Computed values

compound, symmetry, method, electronic DOS in a window of about ±0.4 eV centered on the Fermi energy [states/eV per atom]
C15 CaIr2, Fd-3m, DFT (PBE), 0.877